r2SCAN meta-GGA run on tetragonal BePd2Li2 in I4/mmm finished: compression modulus = 50 GPa
RPBE run on YbPtInGa in Cmc21, (010) surface finished: ΔE_H (RPBE) = -0.09 eV
r²SCAN+U run on monoclinic RhFe2BO6 in P21/c finished: net spin moment = 0.00 Bohr magnetons per atom
r2SCAN meta-GGA run on orthorhombic Ta3SiC(150) slab in Cmcm finished: work function = 4.14 eV
HSEsol run on Na2HgSiO4 in Pc finished: E_f = -1.92 eV atom⁻¹
r2SCAN meta-GGA run on triclinic SnHf2O5 in P-1 finished: net spin moment = 0.00 Bohr magnetons per atom
HSEsol run on monoclinic ordered AgAlTe0.5S1.5 in C2 finished: calculated direct gap Eg^dir = 2.55 eV, calculated band gap with SOC = 2.49 eV, ρ_calc = 4.51 g/cm³, energy relative to competing phases = 62 meV/atom
r²SCAN+U run on monoclinic NiTiP2O8 in P21/c finished: theoretical specific capacity for lithium insertion = 45 mAh/g
r²SCAN+rVV10 run on orthorhombic VK2SbSeS4 in Pnma finished: E_f = -1.02 eV atom⁻¹
r²SCAN+rVV10 run on tetragonal InRbTe2 in I4/mcm finished: ρ_calc = 5.27 g/cm³, energy relative to competing phases = -85 meV/atom, energy of cohesion = 3.02 eV atom⁻¹
r²SCAN+D4 run on Al(NH3)PO4 in P3 finished: atomic volume = 11.5 A^3/atom
r2SCAN meta-GGA run on tetragonal AuW2Ti(001) slab in P4/nmm (remark: on (001), next to Au) finished: energy barrier for dissociating gaseous H2O on the surface (r²SCAN) = 0.92 eV, r2SCAN activation energy for dissociation of adsorbed H2O = 1.24 eV, TS energy for H2O bond scission calculated with the r2SCAN meta-GGA = 0.92 eV, energy of dissociatively adsorbed H2O with adjacent fragments, using the r²SCAN functional = 0.31 eV